Calculated properties

When the recoil ejection of SiF(OH) from the surface of α-quartz SiO2(0001) with 9.7 geminal silanols per nm², then modified (added HF: 0.7 per nm²) (kick along the outward normal to the group SiF(OH) as a whole, which has 2 Si-O bonds to the surface and whose Si lies 3.17 Å below the highest atom, 1.44 nm² cell at 0 K) is calculated with r2SCAN molecular dynamics (remark: not checked against measurements; may be off, as the trajectory didn't conserve energy well; the threshold for a recoil of one of its atoms alone could be quite different), the recoil energy threshold for removal of Si as SiFO(OH) is 18.0 eV.
When the recoil ejection of Cu from the surface of Cu(100), with half a layer of Cl in fourfold hollows (c(2×2)) (Cu kicked along the outward surface normal, bonded to the surface by 8 Cu-Cu and 2 Cu-Cl bonds, 1.66 Å beneath the topmost atom, 1.01 nm² supercell, T = 0 K) is calculated with r2SCAN molecular dynamics (remark: this method missed its lab check on differences between elements' cohesive energies; it passes close to another atom), the recoil energy threshold for removal of Cu as CuCl2 is 6.55 eV.
We ran r2SCAN molecular dynamics on the recoil ejection of HfF from the surface of surface-fluorinated monoclinic HfO2(-111) (F areal density 18.3 nm⁻²) (kick along the outward surface normal applied to HfF as a unit, bridging ligands included, 3 Hf-O, 3 Hf-F and 1 F-Hf surface bonds, Hf 2.23 Å beneath the topmost atom, 1.31 nm² supercell, T = 0 K) (remark: not checked against measurements; may be off, as the trajectory didn't conserve energy well; the threshold for a recoil of one of its atoms alone could be quite different) and found that its recoil energy threshold for removal of Hf as HfF2O is 21.7 eV.
When the recoil ejection of GeBr from the surface of bromine-modified germanium (100) (starting surface: clean, p(2×2) asymmetric dimers, amount added: 1.6 atoms/nm²) (T = 0 K, supercell area 1.28 nm², outward normal recoil of the whole GeBr species, with its Ge atom 2.18 Å deeper than the topmost atom and 3 Ge–Ge bonds to the surface) is calculated with r2SCAN molecular dynamics (remark: this method missed its lab check on differences between elements' cohesive energies; the threshold for a recoil of one of its atoms alone could be quite different), the min. recoil energy required for ejection is 6.60 eV and the minimum recoil energy for ejection over the removal energy at frozen geometry is 1.43.
When the recoil ejection of Mo from the surface of MoS2 monolayer with S partially exchanged for O (0.7 × 10¹⁴ cm⁻²) (out-of-plane outward kick to Mo, surface bonds 5 Mo-S and 1 Mo-O, 1.63 Å below the highest atom, 1.40 nm² cell, T 0 K) is calculated with r2SCAN molecular dynamics (remark: not checked against measurements; it probably has to squeeze past another atom), the min. recoil energy required for ejection is 21.8 eV and the minimum recoil energy for ejection over the removal energy at frozen geometry is 1.59.
We ran r2SCAN molecular dynamics on the recoil ejection of ZnF from the surface of initially bare amorphous InGaZnO4, with O replaced by 2 F at 3.4 per nm² (kick along the outward normal to the group ZnF as a whole with ligands that it shared with its neighbours, which has 2 Zn-O, 2 Zn-F and 1 F-Ga bonds to the surface and whose Zn lies 1.20 Å below the highest atom, 1.16 nm² cell at 0 K) (remark: not checked against measurements; may be off, as the trajectory didn't conserve energy well; it passes close to another atom; a learned potential made the glass; the threshold for a recoil of one of its atoms alone could be quite different) and found that its recoil energy threshold for removal of Zn as ZnF2 is 7.29 eV.
We ran r2SCAN molecular dynamics on the recoil ejection of TiO from the surface of TiN(100) in which 5.6 N per nm² have been replaced by O, from an initially bare slab (kick along the outward surface normal applied to TiO as a unit, bridging ligands included, 3 Ti-N, 1 Ti-O and 4 O-Ti surface bonds, Ti 0.27 Å beneath the topmost atom, 0.71 nm² supercell, T = 0 K) (remark: not checked against measurements; the threshold for a recoil of one of its atoms alone could be quite different) and found that its min. recoil energy required for ejection is 10.9 eV and its minimum recoil energy for ejection over the removal energy at frozen geometry is 0.93.
We ran r2SCAN molecular dynamics on the recoil ejection of AlBr from the surface of initially bare Al(110), then modified (added Br: 4.4 per nm²) (kick along the outward normal to the group AlBr as a whole with ligands that it shared with its neighbours, which has 7 Al-Al and 1 Br-Al bonds to the surface and whose Al lies 2.40 Å below the highest atom, 0.90 nm² cell at 0 K) (remark: this method missed its lab check on differences between elements' cohesive energies; the threshold for a recoil of one of its atoms alone could be quite different) and found that its min. recoil energy required for ejection is 2.82 eV and its minimum recoil energy for ejection over the removal energy at frozen geometry is 1.06.